Computed values

compound & case & functional & remark & quadrupole coupling C_Q of ⁶⁷Zn [MHz] \\
\hline
amorphous InGaZnO$_4$ with a low mass density of 4.75 g cm⁻³ & Zn atom (bonded to 4 O; 3.12 Å from the defect) at an O vacancy (charge +2; the missing O was bonded to 1 In and 3 Zn; nearest metals In at 2.0 Å, Zn at 2.0 Å, Zn at 2.3 Å, Zn at 3.1 Å and Zn at 3.2 Å) & LAK on r2SCAN geometries & such values missed their lab check; a learned potential made the glass & 8.0 \\